Simulation summary

DFT (LDA) predicts that wurtzite Zn0.67Mg0.33O with Hf on 4.17% of the cation sites and compensating vacancies on 4.17% of the cation sites (stress-free, one quasi-random Zn28Mg16Hf2O48 cell, uniform polarization reversal through the layered hexagonal structure) (remark: not checked against measurements) has a ΔEsw (switching barrier) of 21.0 meV per formula unit, a reaction energy of polarization switching, E_final − E_initial, without dopant rearrangement of -0.2 meV per formula unit and a ferroelectric polarization Ps along c, half of the total reversal 2P_s of 67.6 μC/cm².

r2SCAN+rVV10 predicts that polar orthorhombic (Pca21) ZrO2 with La on 3.12% of the cation sites, Sc on 3.12% of the cation sites and compensating vacancies on 1.56% of the O sites (stress-free, one quasi-random Zr30LaScO63 cell, uniform polarization reversal with the polar and spacer layers swapping roles) (remark: not checked against measurements) has a ΔEsw (switching barrier) of 40.0 meV per formula unit, a reaction energy of polarization switching, E_final − E_initial, without dopant rearrangement of 17.5 meV per formula unit and a ferroelectric polarization Ps along c, half of the total reversal 2P_s of 48.1 μC/cm².

DFT-PBEsol gives wurtzite GaN co-doped with Mg (8.33% of cation sites) and Ti (8.33% of cation sites) ((0001) film under -2% biaxial strain, one quasirandom Ga40Mg4Ti4N48 supercell, lowest of the unconstrained polarization-reversal paths found, 48 f.u. reversed) (remark: not checked against measurements) a ΔEsw (switching barrier) of 106.6 meV per formula unit.

r2SCAN+rVV10 predicts that HfO2:Ce (Pca2₁, Ce on 12.5% of cation sites) ((001)-oriented film at +2% epitaxial strain, biaxial, one Hf28Ce4O64 special quasirandom structure, uniform switching through the t-phase) (remark: not checked against measurements; the tetragonal structure is distorted) has a ΔEsw (switching barrier) of 47.3 meV per formula unit, a reaction energy of polarization switching, E_final − E_initial, without dopant rearrangement of 2.8 meV per formula unit and a ferroelectric polarization Ps along c, half of the total reversal 2P_s of 42.0 μC/cm².

DFT (LDA) gives wurtzite AlN co-doped with Mg (8.33% of cation sites) and Zr (8.33% of cation sites) ((0001) film under 0% biaxial strain, one quasirandom Al40Mg4Zr4N48 supercell, lowest of the unconstrained polarization-reversal paths found, 48 f.u. reversed) (remark: not checked against measurements) a ΔEsw (switching barrier) of 83.5 meV per formula unit.

DFT-r2SCAN gives vacancy-compensated Gd-doped Pca2₁ HfO2, Gd on 6.25% of cation sites and vacancies on 1.56% of O sites ((001)-oriented film at -1% epitaxial strain, biaxial, one Hf30Gd2O63 special quasirandom structure, uniform switching through the t-phase) (remark: not checked against measurements; the tetragonal structure is distorted) a ΔEsw (switching barrier) of 75.0 meV per formula unit, a reaction energy of polarization switching, E_final − E_initial, without dopant rearrangement of 24.8 meV per formula unit and a ferroelectric polarization Ps along c, half of the total reversal 2P_s of 50.2 μC/cm².

DFT-PBEsol predicts that wurtzite-structure GaN with 25% of its cation sites occupied by Cr (unstressed, one Ga36Cr12N48 SQS, uniform polarity inversion across the flat-layer hexagonal state) (remark: not checked against measurements; a structure has almost no gap, so the k-mesh may be too coarse; an electronic state is unsure) has a ΔEsw (switching barrier) of 286.3 meV per formula unit and a reaction energy of polarization switching, E_final − E_initial, without dopant rearrangement of 1.4 meV per formula unit.

HSE06 on r2SCAN+rVV10 geometries predicts that wurtzite-structure Zn0.67Mg0.33O with 4.17% cation-site occupancy by tin and 4.17% charge-compensating metal-site vacancies (unstressed, one Zn28Mg16Sn2O48 SQS, uniform polarity inversion across the flat-layer hexagonal state) (remark: not checked against measurements) has a ΔEsw (switching barrier) of 26.3 meV per formula unit.

DFT (LDA) gives polar orthorhombic (Pca21) HfO2 with Ca on 6.25% of the cation sites and W on 6.25% of the cation sites (stress-free, one quasi-random Hf28Ca2W2O64 cell, uniform polarization reversal through the tetragonal structure) (remark: not checked against measurements) a ΔEsw (switching barrier) of 49.1 meV per formula unit, a reaction energy of polarization switching, E_final − E_initial, without dopant rearrangement of -8.6 meV per formula unit and a ferroelectric polarization Ps along c, half of the total reversal 2P_s of 56.2 μC/cm².

r2SCAN+rVV10 predicts that polar Pca2₁ ZrO2 with cation-site fractions of 6.25% Mg and 12.5% Ta (fully relaxed at zero stress, one Zr26Ta4Mg2O64 special quasirandom structure, uniform switching path that exchanges the polar and spacer layers) (remark: not checked against measurements; the band's highest image may be no saddle; another path to the same state is lower) has a ΔEsw (switching barrier) of 70.6 meV per formula unit.

DFT-r2SCAN gives wurtzite GaN co-doped with Ca (12.5% of cation sites) and Ge (12.5% of cation sites) (fully relaxed, one Ga36Ca6Ge6N48 SQS, lowest unconstrained polarization switching pathway found for 48 f.u.) (remark: not checked against measurements) a ΔEsw (switching barrier) of 78.9 meV per formula unit.

DFT-PBEsol gives polar Pca2₁ HfO2 with cation-site fractions of 6.25% La and 6.25% Ta ((001) film under +2% biaxial strain, one quasirandom Hf28La2Ta2O64 supercell, lowest of the unconstrained polarization-reversal paths found, 32 f.u. reversed) (remark: not checked against measurements; the path passes a structure below both polar states) a ΔEsw (switching barrier) of 8.3 meV per formula unit.

r2SCAN+rVV10 gives polar orthorhombic (Pca21) ZrO2 with Ge on 6.25% of the cation sites and Ti on 6.25% of the cation sites (stress-free, one quasi-random Zr28Ge2Ti2O64 cell, lowest unconstrained path found for polarization reversal in 32 formula units) (remark: not checked against measurements; the polar phase is strongly distorted; the path passes a structure below both polar states) a ΔEsw (switching barrier) of 0.6 meV per formula unit.

HSE06 on r2SCAN+rVV10 geometries predicts that vacancy-compensated La-doped Pca2₁ Hf0.75Zr0.25O2, La on 12.5% of cation sites and vacancies on 3.12% of O sites (fully relaxed at zero stress, one Hf21Zr7La4O62 special quasirandom structure, uniform switching path that exchanges the polar and spacer layers) (remark: not checked against measurements; the band's highest image may be no saddle) has a ΔEsw (switching barrier) of 86.6 meV per formula unit.

HSE06 on r2SCAN+rVV10 geometries predicts that wurtzite GaN with Zn on 16.7% of the cation sites and Hf on 16.7% of the cation sites ((0001) film at 0% biaxial strain, one quasi-random Ga32Zn8Hf8N48 cell, uniform polarization reversal through the layered hexagonal structure) (remark: not checked against measurements) has a ΔEsw (switching barrier) of 381.2 meV per formula unit.

DFT (LDA) predicts that polar orthorhombic (Pca21) HfO2 with Sr on 6.25% of the cation sites and compensating vacancies on 3.12% of the O sites ((111) film at +2% biaxial strain, one quasi-random Hf30Sr2O62 cell, uniform polarization reversal with the polar and spacer layers swapping roles) (remark: not checked against measurements; the polar phase is strongly distorted) has a ΔEsw (switching barrier) of 51.8 meV per formula unit, a reaction energy of polarization switching, E_final − E_initial, without dopant rearrangement of 40.4 meV per formula unit and a ferroelectric polarization Ps along c, half of the total reversal 2P_s of 34.0 μC/cm².